Calculated properties

Q: What does DFT-PBE give for PdPt2Ni (Pmmm)?
A: The maximum first-shell bond length around palladium is 2.767 Å.